Simulation summary

When CrFe6Ge [P4/mmm] is calculated with r²SCAN + SOC, the Cr orbital magnetic moment (spin quantization axis along c) is -0.014 μB and the orbital contribution to the Cr magnetic moment with spins oriented along the a axis is -0.012 μB.